Calculated properties

formula & method & remark & result \\
\hline
Pm-3m Sr3SnO(110) on Fm-3m Cu(100), fit 3 & r2SCAN+rVV10 & - & work of separation per unit area 1.09 J m⁻²; shortest nearest-neighbor distance across the interface 2.61 Å; V$_{CPD}$ -2.75 eV \\
WSe$_2$(0001) [P6$_3$/mmc] with a Mg$_2$GeO$_4$(111) [Fd-3m] overlayer & r2SCAN+rVV10 & - & work of separation per unit area 0.478 J m⁻²; shortest nearest-neighbor distance across the interface 2.97 Å; interface dipole 0.506 eV \\
Ia-3 La2O3(110) on Pm-3m BaSnO3(110) & r2SCAN+rVV10 & - & work of separation per unit area 1.08 J m⁻²; shortest nearest-neighbor distance across the interface 2.40 Å; interface dipole -1.04 eV \\
CaGeN$_2$(110) [I-42d] with an YZn(110) [Pm-3m] overlayer, fit 3 & r2SCAN+rVV10 & this method failed a lab check: work of separation & work of separation per unit area 2.14 J m⁻² \\